{"formula": "TeSe3O8", "sg": "No. 5", "xc": "SCAN+rVV10", "remark": "doubtful", "orientationally averaged effective hole mass (harmonic average) [m₀]": 5.729}
{"formula": "SrCaS2O8", "sg": "No. 148", "xc": "r2SCAN+rVV10", "orientationally averaged effective hole mass (harmonic average) [m₀]": 2.815}
{"formula": "BSiSbN4", "sg": "No. 146", "xc": "DFT (PBEsol)", "orientationally averaged effective hole mass (harmonic average) [m₀]": 1.510}
{"formula": "cubic YOH", "sg": "No. 216", "xc": "LDA (VWN)", "orientationally averaged effective hole mass (harmonic average) [m₀]": 1.742}
{"formula": "C2H4N2S2", "sg": "No. 14", "xc": "vdW-DF-cx", "remark": "doubtful", "orientationally averaged effective hole mass (harmonic average) [m₀]": 2.610}
{"formula": "Pb2LaNbO6", "sg": "No. 12", "xc": "DFT (r2SCAN)", "orientationally averaged effective hole mass (harmonic average) [m₀]": 0.879, "G_VRH [GPa]": 39.65, "Young's modulus (Voigt–Reuss–Hill average) [GPa]": 104.7, "Poisson's ratio (Hill)": 0.320, "polycrystalline longitudinal sound velocity [km/s]": 4.349}
{"formula": "LiBaPb3B3N6", "sg": "No. 166", "xc": "mTASK", "orientationally averaged effective hole mass (harmonic average) [m₀]": 0.415}
{"formula": "lithium trisilicate (Li2Si3O7)", "sg": "No. 57", "case": "-0.8% uniaxial strain parallel to [100]", "xc": "hybrid DFT (HSE06)", "remark": "doubtful", "orientationally averaged effective hole mass (harmonic average) [m₀]": 4.493}
{"formula": "SrCa2As2", "sg": "P-3m1", "xc": "DFT (PBEsol)", "orientationally averaged effective hole mass (harmonic average) [m₀]": 0.495, "G_VRH [GPa]": 21.70, "Young's modulus (Voigt–Reuss–Hill average) [GPa]": 55.01, "elastic modulus C11 [GPa]": 72.17, "elastic modulus C12 [GPa]": 32.51}
{"formula": "Cs2TeCl4Br2", "sg": "No. 139", "xc": "DFT (LDA)", "orientationally averaged effective hole mass (harmonic average) [m₀]": 1.224}
{"formula": "ordered PbS0.5Te0.5", "sg": "No. 122", "xc": "GLLB-SC", "remark": "doubtful", "orientationally averaged effective hole mass (harmonic average) [m₀]": 0.690}
{"formula": "GeIBr2", "sg": "No. 12", "case": "P = 1 GPa", "xc": "GLLB-SC", "orientationally averaged effective hole mass (harmonic average) [m₀]": 2.186}
{"formula": "dry ice (carbon dioxide)", "case": "uniaxial strain ∥ [110]: +3%, transverse dimensions constant", "xc": "r2SCAN+D3(BJ)", "remark": "doubtful", "orientationally averaged effective hole mass (harmonic average) [m₀]": 4.396}
{"formula": "ZrSSe", "sg": "No. 31", "xc": "DFT (LDA)", "orientationally averaged effective hole mass (harmonic average) [m₀]": 0.271}
{"formula": "SrCuSF", "sg": "No. 129", "xc": "DFT (r2SCAN)", "remark": "doubtful", "orientationally averaged effective hole mass (harmonic average) [m₀]": 1.028}
{"formula": "Sr3Ga3Ge2TaO14", "sg": "No. 150", "xc": "TM", "remark": "doubtful", "orientationally averaged effective hole mass (harmonic average) [m₀]": 3.267}
{"formula": "ordered Al0.5Ga0.5N", "sg": "No. 164", "xc": "DFT (LDA)", "orientationally averaged effective hole mass (harmonic average) [m₀]": 0.782}
{"formula": "BaCa3Mg4Bi4H4", "sg": "I4mm", "xc": "TASK", "orientationally averaged effective hole mass (harmonic average) [m₀]": 0.346}
{"formula": "Cs2PbF2Br4", "sg": "No. 12", "xc": "vdW-DF-cx", "remark": "doubtful", "orientationally averaged effective hole mass (harmonic average) [m₀]": 1.110}
{"formula": "CsRbAg6Te4", "sg": "No. 12", "xc": "DFT (r2SCAN)", "orientationally averaged effective hole mass (harmonic average) [m₀]": 0.546}
{"formula": "S", "sg": "P21/c", "case": "-3.6% uniaxial strain along [001], other dimensions held", "xc": "rev-vdW-DF2", "orientationally averaged effective hole mass (harmonic average) [m₀]": 1.131, "total energy per atom referenced to zero strain [meV atom⁻¹]": 2.115, "uniaxial tensile stress (negative in compression) [GPa]": -0.667}
{"formula": "delafossite ScCuO2", "sg": "No. 166", "xc": "hybrid DFT (HSE06)", "remark": "doubtful", "orientationally averaged effective hole mass (harmonic average) [m₀]": 3.489}
{"formula": "Zr3Pt4Sb4", "sg": "No. 121", "xc": "DFT (r2SCAN)", "remark": "doubtful", "orientationally averaged effective hole mass (harmonic average) [m₀]": 0.494}
{"formula": "Zr4SnS10", "sg": "No. 12", "xc": "rev-vdW-DF2", "orientationally averaged effective hole mass (harmonic average) [m₀]": 0.719}
{"formula": "brownmillerite dicalcium aluminate", "case": "P = 8 GPa", "xc": "hybrid DFT (HSE06)", "remark": "doubtful", "orientationally averaged effective hole mass (harmonic average) [m₀]": 1.220}
{"formula": "orthorhombic barium indate", "case": "+2% uniaxial strain parallel to [010]", "xc": "DFT (r2SCAN)", "remark": "doubtful", "orientationally averaged effective hole mass (harmonic average) [m₀]": 0.761}
{"formula": "CaInAlSe4", "sg": "No. 82", "case": "(100) biaxial strain, ε = +2%", "xc": "OFR2", "orientationally averaged effective hole mass (harmonic average) [m₀]": 1.137, "total energy per atom referenced to zero strain [meV atom⁻¹]": 2.556, "average in-plane stress (tensile positive) [GPa]": 0.803}
{"formula": "TePCl", "sg": "No. 156", "xc": "r2SCAN-L", "orientationally averaged effective hole mass (harmonic average) [m₀]": 1.008}
{"formula": "BaPbSnO4", "sg": "No. 36", "xc": "DFT (PBEsol)", "remark": "doubtful", "orientationally averaged effective hole mass (harmonic average) [m₀]": 1.415}
{"formula": "Sn3STe2", "sg": "No. 8", "xc": "DFT (r2SCAN)", "orientationally averaged effective hole mass (harmonic average) [m₀]": 0.090, "G_VRH [GPa]": 18.13, "Young's modulus (Voigt–Reuss–Hill average) [GPa]": 44.90, "Poisson's ratio (Hill)": 0.238, "polycrystalline longitudinal sound velocity [km/s]": 3.007}
{"formula": "C6H6N2OSe2", "sg": "No. 4", "xc": "HSE06+D3(BJ)", "remark": "doubtful", "orientationally averaged effective hole mass (harmonic average) [m₀]": 2.336}
{"formula": "La2TaNbO8", "sg": "No. 3", "case": "+1.5% [100]/[010] shear strain", "xc": "DFT (r2SCAN)", "orientationally averaged effective hole mass (harmonic average) [m₀]": 1.940, "total energy per atom referenced to zero strain [meV atom⁻¹]": 0.573, "shear stress [GPa]": 0.882}